First-principles data

With r²SCAN, we obtain for Sr2Ru2Ga3 (space group C2/m) an electric field gradient V_zz at Sr of -9.21 ×10²¹ V/m², an EFG asymmetry parameter η at the Sr site of 0.39, a modulus of the strontium nuclear quadrupole coupling e²Qq/h of 67.9 MHz, a position of the highest-frequency peak in the strontium NQR spectrum of 11.2 MHz, an electric field gradient V_zz at Ru of -10.5 ×10²¹ V/m² and an EFG asymmetry parameter η at the Ru site of 0.63. Calculations on C3H5BrCuN3S (space group P21/c) with r2SCAN+rVV10 yield a mean Bader effective charge Q_B of Cu of 0.51 e, a mean Bader effective charge Q_B of C of 0.73 e, a mean Bader effective charge Q_B of N of -0.98 e, a mean Bader effective charge Q_B of H of 0.19 e, a mean Bader effective charge Q_B of S of -0.06 e and a mean Bader effective charge Q_B of Br of -0.62 e.